{"formula": "Zr2Ti2BiSb", "sg": "No. 107", "xc": "PET-OMAD-S (machine-learned potential)", "lowest zone-centre optic mode frequency (negative when imaginary) [cm⁻¹]": 69.88}